When a B atom (bonded to 3 C, and to O of the surface) of intact adsorbed BMe3 on (2×2)-O_fcc/Ir(111) at θ_O = 0.25 (coverage = 0.98/nm2) is calculated with RPBE ΔSCF on r2SCAN+rVV10 geometries (remark: its lab check passed, but had no case like this), the B 1s core-level binding energy relative to E$_F$ (calibrated against one experimental peak) is 187.94 eV.